{"formula": "amorphous ZrO2 on amorphous Al2O3", "case": "Zr atom (bonded to 6 O at 1.94 to 2.64 Å; 2.1 Å from the defect's centre; 4.6 Å into the amorphous ZrO2 from the interface) at an O vacancy (charge +1; spin moment 1 μB; 5.7 Å into the amorphous ZrO2 from the interface) in a stack", "xc": "PBEsol ΔSCF on HSE06 geometries", "remark": "atoms' shifts narrowly missed their lab check; one small model of the interface; includes a move of the unpaired electrons, which photoemission may not show", "final-state component of the Zr 3d CLS vs. the same atom in the defect-free cell [eV]": -0.34}